Calculated properties

Y3N2Te [P63/mmc]
functional: r2SCAN
average volume per atom: 18.7 Å^3/atom

Au₃Cd₂In [P3̄m1]
functional: PBEsol
average volume per atom: 18.6 Å^3/atom

Ca₅Ge₄Te₉ [P3̄m1]
functional: r2SCANh
average volume per atom: 30.1 Å^3/atom

SbBO₄ [I4₁/amd]
functional: r2SCAN
average volume per atom: 9.0 Å^3/atom